formula	symmetry	functional	V/N [A^3/atom]
ordered Ga0.6Al0.4N	Imm2	PET-MAD-S 1.6 (machine-learned potential)	11.0